DFT results

crystal, system, theory, remark, result
a-SiO2 surface at a coverage of 4.1 F nm⁻², "etch step (*O)3SiF + HF(g) + HF(g) → (*O)2SiF2 + *OH + HF(g) (HF breaking the Si-O back bond, with a second HF as the proton's relay), at the Si that starts bonded to F at 1.56, O at 1.61, O at 1.62 and O at 1.64 Å, whose 1.64 Å bond breaks, 1.45 nm² cell", r2SCAN+rVV10, "this method missed its lab check on barriers; one patch of a glass that a learned potential made; one site of one small amorphous model; the surface is metastable, as it has a lower form", "reaction barrier measured from the adsorbed initial state 0.97 eV; ΔE_TS vs. isolated reactants 0.10 eV; reverse activation energy relative to the adsorbed products 1.74 eV; overall activation energy (maximum energy rise from any state to any later state, desorption included) 0.97 eV"
otherwise H-terminated Ge(110), "reaction Si2Cl6(g) → Si2Cl5* + Cl* (dissociative adsorption) at two bonded surface atoms (bare Ge and bare Ge), 1.36 nm² cell", rev-vdW-DF2//r2SCAN+rVV10, r2SCAN+rVV10 missed its lab check on barriers, "activation energy with respect to the adsorbed reactant 0.57 eV; energy of the transition state above the separated reactants 0.15 eV; barrier for the reverse reaction 1.28 eV; overall activation energy, largest rise from any state to a later one 0.57 eV"
"Si(110), with one F on each top Si atom", "etch step (*Si)(*SiF)2SiF + F2(g) → (*Si)(*SiF)SiF2 + *SiF2 (F2 breaking the Si-Si chain bond), 1.25 nm² cell", RPBE//r2SCAN+rVV10, "r2SCAN+rVV10 missed its lab check on barriers; a lower path may exist; for an etchant aimed at that atom, though a free one may go elsewhere", reaction barrier measured from the adsorbed initial state 0.21 eV; ΔE_TS vs. isolated reactants 0.31 eV; overall activation energy (maximum energy increase from any state to any subsequent state) 0.31 eV
otherwise bare InN(11-20), "reaction NH3(g) + C2H5* → NH2* + C2H6(g) (exchange with a surface group; the molecule's H atom bonds to the surface group's C atom, and the rest of the molecule stays on the surface) at a surface In atom, a neighbouring N bears H, 1.40 nm² cell", r2SCAN+rVV10, not checked against measurements; the barrier may be largely the molecule's release from another site, activation energy with respect to the adsorbed reactant 1.76 eV; energy of the transition state above the separated reactants 0.09 eV; reverse activation energy from the adsorbed products 0.44 eV